GeSiO₄ (Cm, No. 8), Cm-ordered, unlike-pair fraction 50% | PBEsol | energy relative to the Cm ordering with 75% unlike pairs: -0.808 meV atom⁻¹